Calculated properties

Compound, Space group, Case, Method, Seebeck coefficient S at room temperature and doping concentration 1e+21 cm⁻³ [μV/K]
BiSb₃Te₆, R3̄m, valence-band holes, HSE06 + SOC, 28